DFT results

At the ωB97M-V/SMD//B3LYP-D4 with no outer waters level, [Ta(C₂H₄NO₂)(OH)₄] in water (distorted octahedral, singlet, ligand bound by 1 O on N and 1 carbonyl O, protonated at amide N; ligand, in any protonation state: acetohydroxamate) shows a Wiberg bond order from Ta to the ligand's O on N of 0.51, a Wiberg bond order from Ta to the ligand's carbonyl O of 0.45, a lowest Wiberg bond order from Ta to hydroxide of 0.83 and a highest Wiberg bond order from Ta to hydroxide of 0.97.